Simulation summary

Formula & Symmetry & Case & Theory & Result \\
\hline
BaPdZnAl & #160 & - & DFT-PBEsol & B$_{0}$ 54 GPa \\
CsBrF2 & P63/mmc & - & DFT-PBEsol & ε$_{∞}$ (isotropic average) 2.200; n$_{avg}$ (long-wavelength limit, mean over directions) 1.483; Δn (n$_{e}$ − n$_{o}$) 0.178 \\
HfTaMo$_{2}$ & #225 & - & PBEsol+DMFT & theoretical band gap E$_{g}$ 0.0 eV \\
ScRhGa & P-6m2 & - & HSEsol+SOC & DOS within ~0.2 eV of E$_{F}$ 0.407 states/eV per atom; mean Fermi speed 6.027 10⁵ m/s \\
Hg$_{2}$Be$_{4}$S$_{3}$Se$_{3}$ & #156 & - & SOGGA & B$_{0}$ 73 GPa \\
TaGe & Cmcm & - & DFT-HSE06 & theoretical band gap E$_{g}$ 0.0 eV \\
TiRu$_{2}$Al$_{3}$ & #123 & - & PET-OMat-S (machine-learned potential) & volume 15 Å^3/atom \\
GaB2Sb3 & P3m1 & - & DFT (LDA) & DOS within ~0.2 eV of E$_{F}$ 0.111 states/eV per atom \\
Mg$_{2}$AlGa$_{3}$O$_{8}$ & #166 & +4.5% shear deformation between [11$\bar{2}$0] and [1$\bar{1}$00] & DFT-PBEsol & softest optical mode frequency at q = 0 (negative if unstable) 130.8 cm⁻¹; ε$_{∞}$ (isotropic average) 3.592; n$_{avg}$ (long-wavelength limit, mean over directions) 1.895 \\
CsK$_{2}$InCl$_{6}$ & #146 & - & DFT (LDA) & softest optical mode frequency at q = 0 (negative if unstable) 40.32 cm⁻¹ \\
CsRb3N6I2 & P4 & - & DFT-PBEsol & conduction-band effective mass 0.65 mₑ \\
wolframite-type ScTaO$_{4}$ & - & - & AK13 & theoretical band gap E$_{g}$ 4.5 eV \\